When the loss of one O atom from adsorbed MoOCl4 to the Mo(321) surface, leaving MoCl4* and O*, at a chlorine precoverage of 7.2 atoms per nm² (1.11 nm² cell) is calculated with harmonic transition-state theory on r2SCAN+rVV10//rev-vdW-DF2 (remark: the same calculation in rev-vdW-DF2 missed its lab check on clean surfaces' barriers; the layer rearranges into a higher form than its reference, and a lower one may exist; any barrier to entering the layer is left out; further bonds break past the saddle), the log10(reaction probability per collision from the gas) at 300 °C, site blocking by the layer ignored is 0.0.

When rutile-phase TiO2 containing 1 Dy and 1 Ta in place of Ti atoms per 16 formula units (lowest arrangement found, stress-free, space group Cm, the ideal rutile cell's axes a ≤ b) is calculated with PBEsol (remark: the same calculation in PBEsol on the r2SCAN+rVV10 structure missed its lab check; the rutile cell can't hold a distortion that may lower it), the ion-clamped dielectric constant in the a direction is 6.89, the high-frequency dielectric constant along b is 6.89 and the electronic (ion-clamped) permittivity along c is 7.94.

We ran HSE06 on interstitial O in amorphous In-Ga oxide (In:Ga = 2:1) (mean over sites) (remark: a learned potential made the glass; not checked against measurements; it may sooner change its charge at most sites; a lower hop is often missed) and found that its lowest single-hop barrier (charge 0, the O-O bond passes to another pair of O) is 1.39 eV.

When Ru(CO)5 adsorbed on Ru(0001) with a precoverage of 3.8 CO nm⁻² (1.59 nm² cell) is calculated with rev-vdW-DF2 (remark: a ligand is bound by another atom than usual; it may split as it lands), the net charge of the adsorbed species by Bader analysis is -1.27 e, the adsorption-induced work function change is 0.15 eV and the largest harmonic frequency of the adsorbed species is 2032 cm-1.

When AlH3(N(CH3)3) adsorbed on Al-terminated γ-TiAl(110) precovered with 6.6 I per nm² (1.37 nm² cell) is calculated with rev-vdW-DF2 (remark: this method missed its lab check on clean surfaces; the layer rearranges into a higher form than its reference, and a lower one may exist; it may split as it lands; may include a further rebuilding of the surface), the adsorption energy (negative values indicate binding) is -1.00 eV.

We ran ωB97X-D3(BJ) on the complex between the products RuH2Cl2 and HCl of the gas-phase RuHCl3 + H2 protolysis (singlet) and found that its H–H distance (additional bond between the reactants) is 1.02 Å, its Mayer BO of the additional intermolecular H-H bond between the reactants is 0.36 and its Hirshfeld group charge Q of the atoms originating from the first reactant is -0.17 e.

When an O atom (neighbours Ga at 1.83 Å (which has 4 O), In at 2.09 Å (5 O), In at 2.19 Å (5 O)) in amorphous InGaZnO4 of low density (5.53 g/cm³) (defect-free, quenched sample 5, 1 eV broadening, energy scale calibrated to ZnO's measured peak) is calculated with r2SCAN with half a core hole (remark: not checked against measurements; a learned potential made the glass), the X-ray absorption cross-section σ at O K-edge peak 1 of 3 is 0.81 Mb, the oxygen K-edge photoabsorption cross section at peak 2 of 3 is 1.17 Mb and the oxygen K-edge X-ray absorption cross section at peak 3 of 3 is 0.42 Mb.

When CO adsorbed on bare amorphous HfO2 (coverage 0.84 per nm², intact) is calculated with rev-vdW-DF2//r2SCAN+rVV10 (remark: not checked against measurements; one small patch, and a learned potential made the glass), the E_ads (negative for stable adsorption) is -0.72 eV.

We ran r2SCAN ΔSCF on r2SCAN+rVV10 geometries on an F atom (bonded to 2 Ga of the surface) of reacted SF6 (split into F3S (with no bond to the surface) and 3 × F (on Ga)) on pristine GaAs(110) (coverage 0.74 per nm²) (remark: not checked against measurements; other products may be lower) and found that its chemical shift ΔEb of the fluorine 1s binding energy relative to fluorine bonded to sulfur in SF6 vapour is -5.26 eV, its initial-state component of the F 1s binding energy shift with respect to F bound to S in gaseous SF6 is -1.80 eV and its screening contribution to the F 1s binding energy shift with respect to F bound to S in gaseous SF6 is -3.46 eV.

When aluminum substituting for gallium together with added fluorine near the amorphous HfO2/amorphous InGaZnO4 interface (1.0 Å into the amorphous InGaZnO4 from interface 1) is calculated with HSE06 (remark: one site in one model; the passivant doesn't stay bonded at the defect; includes a wider rearrangement of the stack; not checked against measurements), the binding energy (positive if bound) relative to interstitial F 5.0 Å into the amorphous InGaZnO4, Fermi level at the VBM of amorphous InGaZnO4 is 3.75 eV and the binding energy (positive if bound) relative to interstitial F 5.0 Å into the amorphous InGaZnO4, Fermi level at mid-gap of amorphous InGaZnO4 is 1.13 eV.

We ran r2SCAN with HSE06 band edges on a Be(Ba) center in rhombohedral BaTiO3 (remark: the carriers may be the host's own; a charge may not be stable; the host's gap is unsure; the carriers probably lie mostly on the host's atoms) and found that its (2+/0) thermodynamic transition level above the valence band edge is 0.91 eV and its (2+/0) thermodynamic transition level below the conduction band edge is 3.05 eV.

We ran HSE06 on a nearest-neighbor P(Si)–H(i) pair in 3C-SiC (F-43m) (3C polytype, charge +1, spin 1/2, about C3v symmetry, nucleus: C with 4 Si at 1.87 to 1.90 Å, 3.56 Å from the atom with the most spin, mean of 3 alike) (remark: this charge is never the stable one) and found that its smallest-magnitude principal component of the carbon-13 HFC tensor is 7.08 MHz, its intermediate-magnitude principal value of the ¹³C hyperfine tensor is 7.12 MHz, its ¹³C hyperfine tensor eigenvalue with the largest absolute value is 7.76 MHz and its core-polarization correction to the ¹³C Fermi-contact hyperfine coupling is 0.28 MHz.

When the gas-phase protolysis WBr5 + CH3CH(CH3)OH → W(CH3CH(CH3)O)Br4 + HBr is calculated with transition-state theory with Eckart tunneling on PW6B95-D3(BJ)//ωB97X-D3(BJ) (remark: the same calculation in ωB97M-V missed its lab check on rates; overstated, as the saddle lies below the reactants; strong spin-orbit coupling is left out), the common logarithm of the high-pressure limiting rate coefficient in cm³ molecule⁻¹ s⁻¹ at 100 °C is -14.8, the common logarithm of the high-pressure limiting rate coefficient in cm³ molecule⁻¹ s⁻¹ at 200 °C is -15.1, the common logarithm of the high-pressure limiting rate coefficient in cm³ molecule⁻¹ s⁻¹ at 300 °C is -15.2 and the common logarithm of the high-pressure limiting rate coefficient in cm³ molecule⁻¹ s⁻¹ at 400 °C is -15.3.

When a surface Ti atom (bonded to 5 O, and to Cl of the adsorbate; 0.8 Å below the adsorbate-free surface's top heavy atom) beside intact adsorbed Cl2 on pristine anatase TiO2(101) (coverage 0.86 per nm²) is calculated with PBEsol ΔSCF on r2SCAN+rVV10 geometries (remark: its lab check passed, but had no case like this; its calibration, in a metal, may not carry over; less sure for a transition metal in a compound), the Ti 2p3/2 binding energy (referenced to the vacuum level of the adsorbate-free surface, calibrated to one measured line) is 462.88 eV.

We ran r2SCAN+rVV10 on a perovskite superlattice with BaTiO3 and CaTiO3 layered parallel to the (111) plane (3 and 1 cation planes in turn, stress-free, space group P1, pseudocubic axes a ≤ b ≤ c) (remark: not checked against measurements) and found that its average Ti polar off-centering along a is 0.013 Å, its avg. Ti polar shift ∥ b is 0.040 Å and its mean polar off-centring of titanium along the c axis is 0.186 Å.

We ran HSE06 on an Ir(In) center in c-In2O3 (charge +3, spin 3/2, on the In site with 6 O at a mean 2.18 Å, about S6 symmetry, nucleus: O with 1 Ir at 1.93 Å and 3 In at 2.27 to 2.38 Å, 1.93 Å from the atom with the most spin, mean of 6 alike) and found that its ¹⁷O HFC principal value Aii (lowest in magnitude) is 5.69 MHz, its ¹⁷O A-tensor eigenvalue of intermediate magnitude is -6.29 MHz, its ¹⁷O A-tensor eigenvalue of largest magnitude is -12.2 MHz and its core-polarization contribution to the ¹⁷O isotropic hyperfine coupling constant is 7.09 MHz.